HfO₂(001) (monoclinic, hydroxylated, bridging OH at 7.6 nm⁻²), surface O atom (bonded to H and 2 Hf, and to Zn of the adsorbate; 0.2 Å above the adsorbate-free surface's top heavy atom) beside the adsorbed product of the step O-H* + ZnEt2 → O-ZnEt* + C2H6, adsorbed at an areal density of 0.95/nm² | r2SCAN+rVV10 (remark: the product may have lower forms) | length of the O–H bond: 0.96 Å | smallest bonded O–Hf distance: 2.18 Å | length of the longest oxygen–hafnium bond: 2.35 Å | r(O_surf–Zn_ads): 2.08 Å
(101)-oriented alpha-cristobalite SiO₂ with 4.9 Q3 Si-OH surface sites per nm², band of the bend of OH bonded to Si (mixed with the Si-O stretch of OH bonded to Si; motion of the slab's own bonds; the 2nd highest in wavenumber of 3 such; one mode per cell) at the reacting site before the step Hf-O-H* + HfCl4 → Hf-O-HfCl3* + HCl (earlier: HfCl4 binds at O-H and loses Cl as HCl, then H2O replaces the grafted group's Cl with OH, releasing HCl (three times)), 1.6 nm² per periodic cell | PBEsol (remark: not checked against measurements; rough, from few k-points) | IIR per cell (in-plane, x + y): 88 km/mol